Relaxed structures from a DFT study of SiH3N(CH3)2 adsorbed on Ni/Si-terminated NiSi(111) precovered with 1.9 (Cp) per nm²

They can include metastable forms and reference structures, such as a clean host or a free molecule. Learned potentials proposed many of the starting structures, and made any amorphous part.

A slab (C17H24NNi56Si65), relaxed in rev-vdW-DF2 with the first 68 atoms held:
163
Lattice="12.7812 0 0 -2.3901 12.0786 0 0 0 27.5" pbc="T T F"
Si 12.391 1.375 6
Si 5.402 4.395 6
Si 11.195 7.415 6
Si 4.207 10.434 6
Ni 7.761 0.351 6.214
Ni 0.773 3.371 6.214
Ni 6.566 6.391 6.214
Ni -0.422 9.41 6.214
Si 2.795 2.331 6.349
Si 8.588 5.351 6.349
Si 1.6 8.37 6.349
Si 7.393 11.39 6.349
Si 8.068 2.721 6.425
Si 1.08 5.741 6.425
Si 6.873 8.76 6.425
Si -0.115 11.78 6.425
Ni 10.09 1.681 6.56
Ni 3.102 4.701 6.56
Ni 8.895 7.721 6.56
Ni 1.907 10.74 6.56
Si 5.46 0.657 6.774
Si 11.253 3.677 6.774
Si 4.265 6.697 6.774
Si 10.058 9.716 6.774
Ni 4.741 2.824 7.511
Ni 10.534 5.844 7.511
Ni 3.546 8.863 7.511
Ni 9.339 11.883 7.511
Ni 1.213 1.257 7.78
Ni 7.007 4.277 7.78
Ni 0.018 7.296 7.78
Ni 5.811 10.316 7.78
Si 7.483 0.404 8.517
Si 0.494 3.424 8.517
Si 6.288 6.443 8.517
Si -0.701 9.463 8.517
Ni 8.646 2.4 8.731
Ni 1.658 5.42 8.731
Ni 7.451 8.439 8.731
Ni 0.463 11.459 8.731
Si 10.668 1.36 8.866
Si 3.16 1.75 8.942
Si 3.68 4.379 8.866
Si 8.953 4.77 8.942
Si 9.473 7.399 8.866
Si 1.965 7.789 8.942
Si 2.485 10.419 8.866
Si 7.758 10.809 8.942
Ni 5.182 0.71 9.077
Ni 10.975 3.73 9.077
Ni 3.987 6.749 9.077
Ni 9.78 9.769 9.077
Si 6.345 2.706 9.291
Si -0.643 5.725 9.291
Si 5.15 8.745 9.291
Si -1.838 11.765 9.291
Ni -0.167 1.853 10.028
Ni 5.627 4.873 10.028
Ni -1.362 7.892 10.028
Ni 4.432 10.912 10.028
Ni 9.087 0.286 10.296
Ni 2.099 3.305 10.296
Ni 7.892 6.325 10.296
Ni 0.903 9.345 10.296
Si 8.368 2.453 11.033
Si 1.38 5.472 11.033
Si 7.173 8.492 11.033
Si 0.185 11.512 11.033
Ni 3.755 1.451 11.211
Ni 9.543 4.464 11.281
Ni 2.531 7.492 11.276
Ni 8.322 10.524 11.27
Si 5.761 0.396 11.371
Si 11.57 3.394 11.399
Si 4.529 6.402 11.423
Si 9.829 6.84 11.42
Si 10.331 9.461 11.388
Si 2.864 9.826 11.41
Si 11.032 0.798 11.489
Si 4.045 3.789 11.479
Ni -0.943 5.743 11.527
Ni 6.077 2.739 11.589
Ni 4.886 8.755 11.565
Ni -2.103 11.806 11.6
Si 1.471 1.719 11.744
Si 7.259 4.735 11.729
Si 0.254 7.741 11.849
Si 6.049 10.794 11.816
Ni 7.641 0.909 12.629
Ni 0.697 3.896 12.617
Ni 6.437 6.923 12.597
Ni -0.542 9.929 12.609
Ni 1.745 11.391 12.745
Ni 2.951 5.34 12.831
Ni 8.703 8.375 12.806
Ni 10.034 2.417 12.899
Si 3.445 1.38 13.579
Ni 10.303 6.444 13.604
Ni 3.411 9.428 13.606
Ni 11.601 0.411 13.71
Ni 4.581 3.393 13.729
Si 9.147 4.408 13.659
Si 2.221 7.404 13.667
Si 8.018 10.465 13.655
Si -0.403 5.513 13.799
Ni 1.152 1.674 13.942
Ni 6.853 4.684 13.873
Si 10.611 8.764 13.938
Si 3.608 11.777 13.925
Si 5.604 8.577 13.978
Ni 5.688 10.803 14.035
Si 6.726 2.488 14.096
Si 11.974 2.783 14.15
Si 4.837 5.706 14.069
Ni -0.1 7.723 14.103
Si -1.405 11.547 14.065
Si 9.362 0.725 14.222
Si 8.085 6.677 14.242
Si 1.205 9.743 14.184
Si 2.332 3.68 14.307
H 1.476 1.534 15.406
C 5.907 7.756 15.718
C 6.16 0.307 15.752
C 7.094 1.55 15.781
C 4.964 6.529 15.847
C 10.819 9.396 15.755
C -1.016 10.63 15.751
C 0.43 10.054 15.913
C 8.541 0.983 15.95
C 7.335 7.177 15.972
N -0.633 3.208 16.172
H 11.132 5.08 16.152
H 3.964 6.785 16.23
C -1.099 8.247 16.203
C 4.639 11.237 16.191
H 5.212 0.431 16.295
Si 1.114 3.96 16.313
C 0.222 8.606 16.287
H 9.882 9.54 16.314
C 5.954 11.606 16.292
H 10.107 3.677 16.53
H 11.277 7.283 16.51
H 8.001 7.903 16.47
H 5.678 8.496 16.508
H 4.236 10.258 16.453
H 6.849 2.218 16.624
H 1.054 10.626 16.617
H -1.24 11.311 16.591
H 0.086 1.27 16.69
H 11.098 1.445 16.743
H 9.124 1.546 16.693
C 11.1 4.127 16.694
C 5.754 5.577 16.698
H 1.018 7.967 16.673
H 6.758 10.965 16.659
C 7.05 5.937 16.774
H 0.812 5.324 16.875
C 12.051 1.944 16.965
H 5.328 4.663 17.117
H 7.832 5.363 17.278
H 1.684 3.175 17.459
H 11.247 4.301 17.772
H 12.106 2.178 18.039

A slab (C17H24NNi56Si65), relaxed in rev-vdW-DF2 with the first 68 atoms held:
163
Lattice="12.7812 0 0 -2.3901 12.0786 0 0 0 27.5" pbc="T T F"
Si 12.391 1.375 6
Si 5.402 4.395 6
Si 11.195 7.415 6
Si 4.207 10.434 6
Ni 7.761 0.351 6.214
Ni 0.773 3.371 6.214
Ni 6.566 6.391 6.214
Ni -0.422 9.41 6.214
Si 2.795 2.331 6.349
Si 8.588 5.351 6.349
Si 1.6 8.37 6.349
Si 7.393 11.39 6.349
Si 8.068 2.721 6.425
Si 1.08 5.741 6.425
Si 6.873 8.76 6.425
Si -0.115 11.78 6.425
Ni 10.09 1.681 6.56
Ni 3.102 4.701 6.56
Ni 8.895 7.721 6.56
Ni 1.907 10.74 6.56
Si 5.46 0.657 6.774
Si 11.253 3.677 6.774
Si 4.265 6.697 6.774
Si 10.058 9.716 6.774
Ni 4.741 2.824 7.511
Ni 10.534 5.844 7.511
Ni 3.546 8.863 7.511
Ni 9.339 11.883 7.511
Ni 1.213 1.257 7.78
Ni 7.007 4.277 7.78
Ni 0.018 7.296 7.78
Ni 5.811 10.316 7.78
Si 7.483 0.404 8.517
Si 0.494 3.424 8.517
Si 6.288 6.443 8.517
Si -0.701 9.463 8.517
Ni 8.646 2.4 8.731
Ni 1.658 5.42 8.731
Ni 7.451 8.439 8.731
Ni 0.463 11.459 8.731
Si 10.668 1.36 8.866
Si 3.16 1.75 8.942
Si 3.68 4.379 8.866
Si 8.953 4.77 8.942
Si 9.473 7.399 8.866
Si 1.965 7.789 8.942
Si 2.485 10.419 8.866
Si 7.758 10.809 8.942
Ni 5.182 0.71 9.077
Ni 10.975 3.73 9.077
Ni 3.987 6.749 9.077
Ni 9.78 9.769 9.077
Si 6.345 2.706 9.291
Si -0.643 5.725 9.291
Si 5.15 8.745 9.291
Si -1.838 11.765 9.291
Ni -0.167 1.853 10.028
Ni 5.627 4.873 10.028
Ni -1.362 7.892 10.028
Ni 4.432 10.912 10.028
Ni 9.087 0.286 10.296
Ni 2.099 3.305 10.296
Ni 7.892 6.325 10.296
Ni 0.903 9.345 10.296
Si 8.368 2.453 11.033
Si 1.38 5.472 11.033
Si 7.173 8.492 11.033
Si 0.185 11.512 11.033
Ni 3.726 1.446 11.252
Ni 9.527 4.47 11.272
Ni 2.555 7.491 11.271
Ni 8.347 10.505 11.267
Si 5.731 0.386 11.411
Si 11.044 0.763 11.428
Si 11.528 3.397 11.392
Si 4.587 6.414 11.402
Si 10.318 9.397 11.448
Si 2.844 9.858 11.418
Si 4.06 3.784 11.475
Si 9.841 6.81 11.483
Ni 6.087 2.736 11.605
Ni -0.908 5.746 11.583
Ni 4.865 8.77 11.567
Ni -2.108 11.765 11.564
Si 7.244 4.746 11.729
Si 0.269 7.75 11.718
Si 1.453 1.723 11.811
Si 6.08 10.749 11.752
Ni 7.648 0.839 12.596
Ni 0.647 3.909 12.615
Ni 6.514 6.927 12.585
Ni -0.552 9.938 12.589
Ni 9.906 2.273 12.802
Ni 2.964 5.388 12.785
Ni 1.731 11.391 12.813
Ni 8.77 8.327 12.918
Ni 11.58 0.361 13.627
Si 3.433 1.401 13.636
Ni 3.271 9.431 13.611
Ni 4.618 3.429 13.708
Si 9.173 4.314 13.658
Ni 10.397 6.373 13.711
Si 2.131 7.387 13.65
Si 8.023 10.402 13.665
Si 11.796 2.711 13.938
Ni 6.838 4.694 13.891
Ni -0.149 7.693 13.858
Si 5.195 8.332 13.929
Ni 5.666 10.568 13.903
Si -1.371 11.611 13.947
Ni 1.1 1.751 14.03
Si 6.82 2.486 14.027
Si 4.891 5.822 13.972
Si 3.663 11.705 13.99
Si -0.225 5.497 14.082
Si 10.658 8.728 14.141
Si 9.326 0.536 14.214
Si 2.395 3.732 14.193
Si 8.157 6.518 14.23
Si 1.083 9.678 14.23
C 7.14 1.588 15.725
C -1.009 10.851 15.695
C 6.189 0.364 15.797
C 12.013 3.34 15.759
C 0.171 4.581 15.773
C 8.565 0.99 15.948
C 1.62 4.016 15.928
C 10.841 9.633 15.911
C 0.418 10.289 15.947
H 8.507 8.727 16.148
H 5.198 0.61 16.21
C 0.109 2.186 16.171
C 1.426 2.559 16.265
H 11.084 3.454 16.338
N 7.922 6.691 16.272
H 6.759 8.476 16.301
H 9.863 9.964 16.291
H 1.111 11.049 16.343
H 12.488 1.21 16.444
H 10.049 6.579 16.365
H 9.235 1.679 16.49
H 6.911 2.29 16.548
H -1.225 11.617 16.465
H 2.233 1.918 16.625
H 2.247 4.579 16.636
H -0.062 5.259 16.613
C 7.743 8.126 16.649
C 4.588 11.429 16.574
H 9.212 5.057 16.724
H 5.245 6.364 16.683
C 5.89 11.778 16.665
H 6.695 4.313 16.785
C 9.178 6.146 16.879
C -1.142 8.777 16.855
C 0.154 9.142 16.875
H 4.16 10.493 16.938
Si 6.546 5.759 17.055
H 6.673 11.173 17.129
H -1.546 7.928 17.404
H 0.944 8.628 17.428
H 7.826 8.246 17.742
H 9.201 6.373 17.957
H 6.822 6.033 18.505

A slab (C17H24NNi56Si65), relaxed in rev-vdW-DF2 with the first 68 atoms held:
163
Lattice="12.7812 0 0 -2.3901 12.0786 0 0 0 27.5" pbc="T T F"
Si 12.391 1.375 6
Si 5.402 4.395 6
Si 11.195 7.415 6
Si 4.207 10.434 6
Ni 7.761 0.351 6.214
Ni 0.773 3.371 6.214
Ni 6.566 6.391 6.214
Ni -0.422 9.41 6.214
Si 2.795 2.331 6.349
Si 8.588 5.351 6.349
Si 1.6 8.37 6.349
Si 7.393 11.39 6.349
Si 8.068 2.721 6.425
Si 1.08 5.741 6.425
Si 6.873 8.76 6.425
Si -0.115 11.78 6.425
Ni 10.09 1.681 6.56
Ni 3.102 4.701 6.56
Ni 8.895 7.721 6.56
Ni 1.907 10.74 6.56
Si 5.46 0.657 6.774
Si 11.253 3.677 6.774
Si 4.265 6.697 6.774
Si 10.058 9.716 6.774
Ni 4.741 2.824 7.511
Ni 10.534 5.844 7.511
Ni 3.546 8.863 7.511
Ni 9.339 11.883 7.511
Ni 1.213 1.257 7.78
Ni 7.007 4.277 7.78
Ni 0.018 7.296 7.78
Ni 5.811 10.316 7.78
Si 7.483 0.404 8.517
Si 0.494 3.424 8.517
Si 6.288 6.443 8.517
Si -0.701 9.463 8.517
Ni 8.646 2.4 8.731
Ni 1.658 5.42 8.731
Ni 7.451 8.439 8.731
Ni 0.463 11.459 8.731
Si 10.668 1.36 8.866
Si 3.16 1.75 8.942
Si 3.68 4.379 8.866
Si 8.953 4.77 8.942
Si 9.473 7.399 8.866
Si 1.965 7.789 8.942
Si 2.485 10.419 8.866
Si 7.758 10.809 8.942
Ni 5.182 0.71 9.077
Ni 10.975 3.73 9.077
Ni 3.987 6.749 9.077
Ni 9.78 9.769 9.077
Si 6.345 2.706 9.291
Si -0.643 5.725 9.291
Si 5.15 8.745 9.291
Si -1.838 11.765 9.291
Ni -0.167 1.853 10.028
Ni 5.627 4.873 10.028
Ni -1.362 7.892 10.028
Ni 4.432 10.912 10.028
Ni 9.087 0.286 10.296
Ni 2.099 3.305 10.296
Ni 7.892 6.325 10.296
Ni 0.903 9.345 10.296
Si 8.368 2.453 11.033
Si 1.38 5.472 11.033
Si 7.173 8.492 11.033
Si 0.185 11.512 11.033
Ni 3.727 1.443 11.248
Ni 9.529 4.468 11.267
Ni 2.554 7.491 11.265
Ni 8.347 10.505 11.27
Si 5.733 0.382 11.414
Si 11.044 0.764 11.429
Si 11.529 3.398 11.392
Si 4.586 6.416 11.399
Si 2.845 9.856 11.424
Si 4.063 3.783 11.472
Si 9.84 6.808 11.499
Si 10.316 9.393 11.452
Ni 6.088 2.733 11.603
Ni -0.91 5.748 11.591
Ni 4.867 8.771 11.573
Ni -2.109 11.762 11.563
Si 7.245 4.744 11.713
Si 0.27 7.75 11.717
Si 1.453 1.722 11.808
Si 6.081 10.749 11.755
Ni 7.65 0.84 12.598
Ni 0.65 3.91 12.613
Ni 6.507 6.93 12.593
Ni -0.547 9.935 12.585
Ni 9.908 2.274 12.805
Ni 2.956 5.386 12.771
Ni 1.733 11.39 12.819
Ni 8.77 8.325 12.93
Ni 11.584 0.361 13.626
Si 3.44 1.403 13.629
Si 9.168 4.313 13.649
Si 2.134 7.389 13.645
Ni 3.276 9.435 13.621
Ni 4.626 3.429 13.704
Ni 10.393 6.369 13.747
Si 8.021 10.4 13.674
Si 11.8 2.713 13.938
Ni 6.832 4.695 13.858
Ni -0.15 7.694 13.859
Si 5.201 8.338 13.948
Ni 5.665 10.573 13.905
Si -1.347 11.624 13.929
Ni 1.107 1.76 14.028
Si 6.831 2.494 14.023
Si 4.872 5.815 13.959
Si 3.665 11.714 14.002
Si -0.207 5.498 14.084
Si 10.662 8.737 14.147
Si 9.329 0.536 14.221
Si 2.407 3.732 14.185
Si 8.153 6.516 14.243
Si 1.085 9.672 14.233
C 7.148 1.615 15.727
C -0.994 10.881 15.68
C 6.19 0.394 15.806
C 12.039 3.334 15.758
C 0.196 4.576 15.772
C 1.645 4.013 15.921
C 10.833 9.685 15.9
C 0.42 10.295 15.947
C 8.569 1.007 15.954
H 5.198 0.648 16.211
C 0.139 2.177 16.152
C 1.456 2.553 16.247
H 9.852 10.046 16.244
N 7.896 6.625 16.294
H 7.115 8.598 16.315
H 1.124 11.046 16.341
H 12.518 1.202 16.43
H 11.12 3.437 16.353
H 8.891 8.491 16.388
H -1.199 11.655 16.444
H 9.245 1.696 16.487
H 6.922 2.329 16.542
H 6.517 5 16.475
H 5.772 6.619 16.455
H 2.265 1.914 16.606
H 8.984 4.217 16.645
H 2.275 4.572 16.629
H -0.034 5.251 16.615
H 10.57 6.136 16.587
C 4.582 11.465 16.599
C 7.963 8.043 16.746
C 5.885 11.806 16.687
C 6.628 6.035 16.825
C -1.18 8.834 16.87
C 0.125 9.166 16.89
Si 9.252 5.629 17.018
H 4.148 10.535 16.972
H 6.663 11.202 17.158
H 11.172 8.002 17.429
H 0.899 8.645 17.457
H 7.922 8.095 17.847
H 6.645 6.071 17.927
H 9.043 5.824 18.489

A slab (C17H24NNi56Si65), relaxed in rev-vdW-DF2 with the first 68 atoms held:
163
Lattice="12.7812 0 0 -2.3901 12.0786 0 0 0 27.5" pbc="T T F"
Si 12.391 1.375 6
Si 5.402 4.395 6
Si 11.195 7.415 6
Si 4.207 10.434 6
Ni 7.761 0.351 6.214
Ni 0.773 3.371 6.214
Ni 6.566 6.391 6.214
Ni -0.422 9.41 6.214
Si 2.795 2.331 6.349
Si 8.588 5.351 6.349
Si 1.6 8.37 6.349
Si 7.393 11.39 6.349
Si 8.068 2.721 6.425
Si 1.08 5.741 6.425
Si 6.873 8.76 6.425
Si -0.115 11.78 6.425
Ni 10.09 1.681 6.56
Ni 3.102 4.701 6.56
Ni 8.895 7.721 6.56
Ni 1.907 10.74 6.56
Si 5.46 0.657 6.774
Si 11.253 3.677 6.774
Si 4.265 6.697 6.774
Si 10.058 9.716 6.774
Ni 4.741 2.824 7.511
Ni 10.534 5.844 7.511
Ni 3.546 8.863 7.511
Ni 9.339 11.883 7.511
Ni 1.213 1.257 7.78
Ni 7.007 4.277 7.78
Ni 0.018 7.296 7.78
Ni 5.811 10.316 7.78
Si 7.483 0.404 8.517
Si 0.494 3.424 8.517
Si 6.288 6.443 8.517
Si -0.701 9.463 8.517
Ni 8.646 2.4 8.731
Ni 1.658 5.42 8.731
Ni 7.451 8.439 8.731
Ni 0.463 11.459 8.731
Si 10.668 1.36 8.866
Si 3.16 1.75 8.942
Si 3.68 4.379 8.866
Si 8.953 4.77 8.942
Si 9.473 7.399 8.866
Si 1.965 7.789 8.942
Si 2.485 10.419 8.866
Si 7.758 10.809 8.942
Ni 5.182 0.71 9.077
Ni 10.975 3.73 9.077
Ni 3.987 6.749 9.077
Ni 9.78 9.769 9.077
Si 6.345 2.706 9.291
Si -0.643 5.725 9.291
Si 5.15 8.745 9.291
Si -1.838 11.765 9.291
Ni -0.167 1.853 10.028
Ni 5.627 4.873 10.028
Ni -1.362 7.892 10.028
Ni 4.432 10.912 10.028
Ni 9.087 0.286 10.296
Ni 2.099 3.305 10.296
Ni 7.892 6.325 10.296
Ni 0.903 9.345 10.296
Si 8.368 2.453 11.033
Si 1.38 5.472 11.033
Si 7.173 8.492 11.033
Si 0.185 11.512 11.033
Ni 9.552 4.476 11.238
Ni 2.56 7.484 11.227
Ni 8.312 10.485 11.239
Ni 3.715 1.452 11.264
Si 5.74 0.371 11.359
Si 11.045 0.753 11.425
Si 11.556 3.413 11.366
Si 4.042 3.824 11.423
Si 4.583 6.457 11.393
Si 10.301 9.41 11.428
Si 9.84 6.813 11.467
Ni 6.061 2.732 11.581
Ni -0.902 5.758 11.568
Si 2.874 9.801 11.585
Ni -2.112 11.766 11.564
Si 7.283 4.695 11.72
Si 0.29 7.754 11.714
Ni 4.918 8.793 11.727
Si 1.43 1.728 11.818
Si 6.032 10.82 11.825
Ni 7.71 0.884 12.573
Ni 0.653 3.927 12.628
Ni 6.536 6.845 12.552
Ni -0.577 9.951 12.589
Ni 9.957 2.292 12.76
Ni 2.98 5.422 12.79
Ni 1.709 11.41 12.841
Ni 8.678 8.318 12.897
Si 3.383 1.427 13.638
Ni 4.519 3.476 13.633
Si 9.267 4.319 13.631
Si 2.165 7.444 13.601
Si 8.096 10.459 13.603
Ni 11.621 0.405 13.653
Ni 10.436 6.375 13.665
Ni -0.132 7.716 13.847
Si 3.629 12.02 13.835
Si 11.808 2.765 13.937
Ni 6.902 4.553 13.879
Si 6.272 8.638 13.945
Si 6.435 2.354 13.995
Si 4.935 5.772 13.956
Ni 3.3 9.577 13.957
Si -1.409 11.595 13.992
Ni 1.099 1.752 14.061
Si -0.212 5.517 14.086
Si 10.618 8.69 14.07
Ni 5.656 10.844 14.111
Si 9.44 0.659 14.248
Si 2.356 3.794 14.216
Si 8.24 6.466 14.243
Si 1.012 9.71 14.245
H 3.2 9.38 15.568
C 5.103 6.625 15.705
C 6.216 7.709 15.651
C -1.134 10.758 15.728
H 5.773 11.25 15.653
C 12.005 3.363 15.768
C 0.149 4.613 15.792
C 10.709 9.527 15.846
C 1.602 4.059 15.956
C 7.529 6.947 15.968
C 0.289 10.183 15.99
Si 4.268 10.551 15.979
H 4.135 7.013 16.059
C 0.103 2.221 16.205
H 9.701 9.784 16.209
C 1.415 2.602 16.306
H 11.059 3.472 16.319
H 3.399 11.745 16.317
H 6.021 8.447 16.443
H 12.484 1.246 16.484
H 8.258 7.561 16.522
H 0.96 10.911 16.476
H -1.373 11.495 16.518
H -0.103 5.291 16.625
C 5.719 5.556 16.565
H 2.225 1.97 16.674
H 2.222 4.63 16.663
C 7.051 5.725 16.698
C -1.291 8.586 16.718
C 0.004 8.947 16.798
H 5.16 4.693 16.933
H 11.064 7.675 17.142
H 7.724 5.032 17.208
H 0.781 8.378 17.314
N 4.805 9.832 17.471
H 6.643 10.866 17.533
H 3.08 8.642 17.673
C 5.969 10.306 18.199
C 3.928 9.001 18.275
H 6.536 9.452 18.617
H 4.473 8.115 18.654
H 5.694 10.97 19.042
H 3.519 9.546 19.149

A slab (C17H24NNi56Si65), relaxed in rev-vdW-DF2 with the first 68 atoms held:
163
Lattice="12.7812 0 0 -2.3901 12.0786 0 0 0 27.5" pbc="T T F"
Si 12.391 1.375 6
Si 5.402 4.395 6
Si 11.195 7.415 6
Si 4.207 10.434 6
Ni 7.761 0.351 6.214
Ni 0.773 3.371 6.214
Ni 6.566 6.391 6.214
Ni -0.422 9.41 6.214
Si 2.795 2.331 6.349
Si 8.588 5.351 6.349
Si 1.6 8.37 6.349
Si 7.393 11.39 6.349
Si 8.068 2.721 6.425
Si 1.08 5.741 6.425
Si 6.873 8.76 6.425
Si -0.115 11.78 6.425
Ni 10.09 1.681 6.56
Ni 3.102 4.701 6.56
Ni 8.895 7.721 6.56
Ni 1.907 10.74 6.56
Si 5.46 0.657 6.774
Si 11.253 3.677 6.774
Si 4.265 6.697 6.774
Si 10.058 9.716 6.774
Ni 4.741 2.824 7.511
Ni 10.534 5.844 7.511
Ni 3.546 8.863 7.511
Ni 9.339 11.883 7.511
Ni 1.213 1.257 7.78
Ni 7.007 4.277 7.78
Ni 0.018 7.296 7.78
Ni 5.811 10.316 7.78
Si 7.483 0.404 8.517
Si 0.494 3.424 8.517
Si 6.288 6.443 8.517
Si -0.701 9.463 8.517
Ni 8.646 2.4 8.731
Ni 1.658 5.42 8.731
Ni 7.451 8.439 8.731
Ni 0.463 11.459 8.731
Si 10.668 1.36 8.866
Si 3.16 1.75 8.942
Si 3.68 4.379 8.866
Si 8.953 4.77 8.942
Si 9.473 7.399 8.866
Si 1.965 7.789 8.942
Si 2.485 10.419 8.866
Si 7.758 10.809 8.942
Ni 5.182 0.71 9.077
Ni 10.975 3.73 9.077
Ni 3.987 6.749 9.077
Ni 9.78 9.769 9.077
Si 6.345 2.706 9.291
Si -0.643 5.725 9.291
Si 5.15 8.745 9.291
Si -1.838 11.765 9.291
Ni -0.167 1.853 10.028
Ni 5.627 4.873 10.028
Ni -1.362 7.892 10.028
Ni 4.432 10.912 10.028
Ni 9.087 0.286 10.296
Ni 2.099 3.305 10.296
Ni 7.892 6.325 10.296
Ni 0.903 9.345 10.296
Si 8.368 2.453 11.033
Si 1.38 5.472 11.033
Si 7.173 8.492 11.033
Si 0.185 11.512 11.033
Ni 9.531 4.45 11.233
Ni 3.73 1.448 11.251
Ni 2.554 7.492 11.271
Ni 8.33 10.512 11.267
Si 5.745 0.399 11.392
Si 11.05 0.763 11.411
Si 11.547 3.405 11.378
Si 4.576 6.408 11.403
Si 10.318 9.417 11.419
Si 2.842 9.862 11.411
Si 4.062 3.785 11.495
Si 9.84 6.791 11.477
Ni 4.854 8.769 11.55
Ni 6.09 2.742 11.601
Ni -0.902 5.743 11.567
Ni -2.102 11.771 11.565
Si 0.272 7.749 11.729
Si 1.461 1.723 11.817
Si 7.241 4.757 11.771
Si 6.06 10.758 11.845
Ni 6.509 6.932 12.541
Ni 7.653 0.869 12.615
Ni 0.664 3.908 12.617
Ni -0.557 9.936 12.596
Ni 9.932 2.305 12.763
Ni 2.981 5.396 12.805
Ni 8.751 8.335 12.847
Ni 1.725 11.396 12.801
Ni 11.595 0.364 13.611
Si 3.447 1.415 13.641
Si 9.212 4.325 13.64
Ni 3.284 9.452 13.601
Ni 4.647 3.456 13.736
Ni 10.433 6.368 13.695
Si 2.162 7.406 13.659
Si 8.025 10.406 13.664
Si 11.814 2.718 13.928
Ni -0.126 7.697 13.879
Si 5.245 8.373 13.896
Si 3.647 11.766 13.925
Ni 1.111 1.731 14.039
Ni 6.885 4.748 13.956
Si 4.918 5.86 14.022
Si -1.401 11.58 13.99
Si 6.838 2.526 14.096
Si -0.196 5.494 14.083
Si 10.635 8.709 14.051
Ni 5.68 10.636 14.086
Si 9.382 0.621 14.184
Si 2.407 3.73 14.204
Si 8.214 6.555 14.187
Si 1.088 9.705 14.232
C 6.221 0.319 15.741
C -1.092 10.74 15.725
C 7.185 1.539 15.762
C 12.014 3.337 15.752
C 0.177 4.575 15.775
C 10.764 9.499 15.838
C 8.618 0.931 15.917
C 1.622 4.003 15.935
C 0.344 10.178 15.966
C 0.103 2.18 16.17
H 9.764 9.731 16.238
C 4.666 11.234 16.211
H 5.275 0.477 16.279
C 1.421 2.547 16.269
H 11.079 3.462 16.318
C 5.99 11.57 16.302
H 12.478 1.207 16.446
H 7.458 7.893 16.512
H 4.237 10.275 16.504
H 1.003 10.898 16.479
H -1.33 11.468 16.523
H 9.261 1.493 16.612
H 2.224 1.906 16.64
H 6.962 2.206 16.614
H 2.247 4.562 16.645
H -0.06 5.25 16.615
C -1.206 8.532 16.652
C 0.087 8.908 16.729
H 6.777 10.919 16.688
H 8.466 5.724 17.056
H 3.929 6.471 17.071
H 11.163 7.602 17.051
H 5.794 8.239 17.055
H 0.883 8.331 17.206
C 6.727 7.726 17.334
H 4.896 4.237 17.484
N 6.495 6.308 17.511
C 7.696 5.558 17.834
H 7.48 4.479 17.863
Si 4.925 5.682 17.861
H 7.135 8.21 18.246
H 8.129 5.854 18.811
H 4.523 5.775 19.309
